Compound  Space group  System  Method  Calculated minimum direct energy gap [eV]
ordered SnS0.5Se0.5  -  2D slab, fixed Ge2SSe cell  DFT-PBEsol  1.252
Sn2GeSi3N8  Pm, No. 6  uniaxial [001] strain of -1.2%  HSE06@PBE  3.161